L12 Ni₃Fe (111), 8.1 Å film / DFT-PBEsol / electron work function: 5.16 eV